The initial uptake of MoO2Br2 after the inhibitor aniline (100 Pa; a full layer wherever it stays) on adsorbate-free TiN(100) paired with non-crystalline SiO2 bearing 4.1 OH per square nanometre (partial pressure of the precursor: 10 Pa) was studied in transition-state theory on rev-vdW-DF2//r2SCAN+rVV10 (no better than guessing on published processes) (remark: this method missed its lab check on sticking probabilities; first steps on ideal surfaces, not a film's selectivity; one patch of a glass that a learned potential made; the limits are for a further step that takes 1 s or no time; the slab has a lower form; this approach missed its lab check on selectivity; uptake on TiN(100) is rough), where its lower-bound estimate of the decadic logarithm of the uptake-rate ratio of TiN(100) to SiO2 at 250 °C equals -9.3, its lower-bound estimate of the decadic logarithm of the uptake-rate ratio of TiN(100) to SiO2 at 400 °C equals -7.2, its lower-bound estimate of the decadic logarithm of the uptake-rate ratio of TiN(100) to SiO2 at 550 °C equals -5.9, its upper limit of the base-10 logarithm of the uptake rate on TiN(100) relative to SiO2 at 250 °C equals -6.2, its upper limit of the base-10 logarithm of the uptake rate on TiN(100) relative to SiO2 at 400 °C equals -4.8 and its upper limit of the base-10 logarithm of the uptake rate on TiN(100) relative to SiO2 at 550 °C equals -3.9.